DFT results

Calculations on Fe2Co2PtNi (space group Amm2) with DFT-r2SCAN yield a density of states N(E) averaged over approximately EF ± 0.2 eV of 0.711 states/eV per atom, a spin polarization near the Fermi level of -59.18 % and a largest single-site spin moment (m_max) of 3.001 μ_B.
With DFT-PBEsol, we obtain for the (100) surface of Zn3S2Se (space group Imm2) (3.8 Å film) (remark: doubtful: it includes the strain energy of another functional's geometry) a surface formation energy of 0.48 J m⁻².
With DFT-PBE, we obtain for a neutral lithium interstitial defect (Li_i) in MgHfTa2O8 (space group P2, #3) (cell size N_atoms = 24) a cell spin magnetic moment of 0.932 μ_B and a largest single-site spin moment (m_max) of 0.189 μ_B.
With DFT-r2SCAN, we obtain for a (100)-oriented slab of IrPtSi2 (~7 Å thick, indexed on the ordered crystal's axes, outermost Ir replaced by Ru) a density of states N(E) averaged over approximately EF ± 0.2 eV of 0.501 states/eV per atom.